First-principles data

When the SiH2/C54-TiSi2(001) adsorption system with a bare substrate (coverage 0.64 per nm², intact) is calculated with r²SCAN+rVV10 (remark: the thin slab distorts; the surface is metastable, as it has a lower form), the deformation energy of the surface is 0.35 eV, the deformation energy of the adsorbate is 0.14 eV, the interaction energy of the deformed adsorbate and surface is -4.30 eV, the nonlocal dispersion term of the adsorption energy is -0.19 eV, the zero-point energy change on adsorption is 0.13 eV and the highest harmonic wavenumber of the adsorbate is 2177 cm-1.
When an O atom (bonded to 3 In and 1 Zn; 2.93 Å from the defect) at an O vacancy holding one H (charge -1; as H on metal; the missing O was bonded to 2 In and 1 Ga; nearest metals Ga at 1.9 Å, In at 2.2 Å, In at 2.5 Å, In at 3.5 Å and In at 3.7 Å) in amorphous 3:1:1 indium-gallium-zinc oxide is calculated with HSE06 on r²SCAN geometries (remark: such values missed their lab check; a learned potential made the glass; it may ionize in a larger cell; metals trap two of the electrons, and in HSE06 such forms are almost never as stable as charge +1), the quadrupole coupling C_Q of ¹⁷O is 3.52 MHz.
We ran r²SCAN ΔSCF on HSE06 geometries on an N atom (bonded to 1 H at 1.03 Å, 2 Si at 1.90 to 1.91 Å and 1 Ga at 2.11 Å; 4.0 Å from the defect's centre; 1.4 Å into the amorphous Si3N4 from the interface at the Ga face (0001) of GaN) at a Ga dangling bond (backed by three N) (charge +1; 1.1 Å into the GaN from the interface at the Ga face (0001) of GaN) in a stack of Si3N4 on the polar faces of GaN (remark: atoms' shifts narrowly missed their lab check; one small model of the interface) and found that its core-level N 1s binding-energy shift (relative to the same atom without the defect) is 0.47 eV.
We ran r²SCAN+rVV10 on the reaction Mo(MeCp)(CO)2(NO) → Mo(MeCp)(CO)(NO)* + CO (Mo(MeCp)(CO)2(NO) = dicarbonyl(methylcyclopentadienyl)(nitrosyl)molybdenum) at a full inhibitor layer of acetylacetone (enol) (bound by Hacac + OH* → C5H7O2* + H2O; 3.6 per nm²) on amorphous Al2O3 with 7.2 OH per nm² (1.11 nm² cell) (remark: a surface atom is drawn up, over an unknown barrier; an unconfirmed saddle; one patch of a glass that a learned potential made; the slab has a lower form) and found that its reacting Mo-O distance at the transition state is 2.24 Å and its reacting Mo-C distance at the transition state is 2.50 Å.
We ran r²SCAN+rVV10 on rutile TiO2 with 1 Al for Ti and 1 interstitial H in 8 formula units (lowest arrangement found, (001) film at +2% biaxial strain, space group P1) (remark: not checked against measurements) and found that its effective coordination number of Ti is 5.6, its largest displacement of Ti from its ideal site is 0.25 Å, its largest displacement of O from its ideal site is 0.20 Å, its mean bond length of H is 0.977 Å, its shortest bond of H is 0.977 Å and its effective coordination number of H is 1.
We ran DFT-HSE06 on the vacancy-vacancy pair (V_Zn–V_Zn) in monoclinic InGaZnO4 (IGZO) in P2/m (Ga and Zn ordered in rows, charge -1, spin 1/2, about C1 symmetry, nucleus: O with 1 O at 1.31 Å and 1 In at 2.27 Å, part of the defect and with the most spin) and found that its net p spin on the atom (in its PAW sphere) is 0.416 electrons.
When the transition state of the gas-phase protolysis CoCp2 + HI → CoCpI + CpH (doublet path, step 1 of 2) is calculated with ωB97X-D3(BJ), the H-C distance (bond that the reaction forms) is 1.35 Å and the H-C Mayer bond order (bond that the reaction forms) is 0.44.
When a C atom (bonded to 3 H and C) of intact adsorbed butanal on pristine Mo(110) (coverage 0.89 per nm²) is calculated with RPBE ΔSCF on r²SCAN+rVV10 geometries (remark: not checked against measurements; the hole is probably overscreened in this small cell), the core-level C 1s binding-energy shift (relative to C bonded to 3 H and C in gaseous butanal, after adding the adsorbate-free surface's work function) is -1.15 eV.